Compound & Symmetry & Case & Method & Remark & Result \\
\hline
ZrSi$_2$ & Cmcm & point defect Ru$_{\mathrm{Zr}}$, element-rich limits at μ$_i$ = μ$_i$(pure element) or where a vacancy formation energy reaches zero, other compounds neglected & RPBE on r2SCAN geometries & not checked against measurements & solution energy (Zr-rich, Ru from bulk Ru) 2.23 eV; solution energy (Si-rich, Ru from bulk Ru) 0.57 eV \\
an extra Fe atom in amorphous Al2O3 & - & charge +2, Fermi level at mid-gap, mean over cells' lowest sites & PBEsol on r2SCAN geometries & not checked against measurements; a learned potential made the glass; the glass settled further in some cells & solution energy (against bulk Fe) 1.74 eV; solution energy (against a free Fe atom) -3.92 eV \\
AuAl$_2$ & Fm-3m & point defect W$_{\mathrm{Au}}$, element-rich limits at μ$_i$ = μ$_i$(pure element) or where a vacancy formation energy reaches zero, other compounds neglected & DFT-r2SCAN & not checked against measurements & solution energy (Au-rich, W from bulk W) 3.80 eV; solution energy (Al-rich, W from bulk W) 2.35 eV \\
NbN & P-6m2 & point defect Re$_{\mathrm{Nb}}$ & DFT-r2SCAN & not checked against measurements & solution energy (against bulk Re and bulk Nb) 2.86 eV \\
excess Bi atom in non-crystalline W$_2$C & - & inserted into the largest voids, then relaxed, average over sites & DFT-r2SCAN & not checked against measurements; a learned potential made the glass; an estimate, as the glass settled further at some sites & solution energy (against bulk Bi) 4.31 eV \\
an extra Ni atom in amorphous Zn2SiO4 & - & charge +3, Fermi level at mid-gap, mean over cells' lowest sites & DD-PBE0 on r2SCAN geometries & not checked against measurements; a learned potential made the glass & solution energy (against a free Ni atom) -3.17 eV \\
MoP & P-6m2 & point defect Os$_{\mathrm{P}}$ & RPBE on r2SCAN geometries & not checked against measurements & solution energy (against bulk Os and bulk P) 4.67 eV \\
Ni3Si & Pm-3m & Na on Si's site & RPBE on r2SCAN geometries & not checked against measurements & solution energy (against bulk Na and bulk Si) 3.88 eV \\
TaN & P-62m & point defect Ge$_{\mathrm{Ta}}$, energetically preferred site among the inequivalent ones & DFT-r2SCAN & not checked against measurements; may not be converged with the cell's size & solution energy (against bulk Ge and bulk Ta) 3.90 eV \\
Pd$_2$Si & P-62m & point defect Ru$_{\mathrm{Pd}}$, energetically preferred site among the inequivalent ones & optB86b-vdW on r2SCAN geometries & not checked against measurements & solution energy (against bulk Ru and bulk Pd) 0.83 eV \\
V$_2$AlC & P6$_3$/mmc & point defect Cd$_{\mathrm{V}}$ & DFT-r2SCAN & not checked against measurements & solution energy (against bulk Cd and bulk V) 3.94 eV \\
Ti & P6$_3$/mmc & Ar trapped at a vacancy, Ar with 12 Ti in its coordination shell, energy to create the vacancy included, uptake from Ar gas & PBEsol on rescaled r2SCAN geometries & not checked against measurements & solution energy (without zero-point energy) 5.48 eV; solution energy (with zero-point energy from r2SCAN) 5.50 eV \\